DFT results

DFT (LDA) run on MgV2Cl6 (space group C2/m) (remark: not the ground state) finished: calculated largest energy gap near the Fermi level = 0.977 eV, calculated energy gap between occupied and unoccupied states = 0.977 eV
DFT-r2SCAN run on Y2CoNiB2N2 (space group P-4m2), Zn dopant on a Co site (ZnCo), 1 out of 4 finished: density of states N(E) averaged over approximately EF ± 0.4 eV = 0.342 states/eV per atom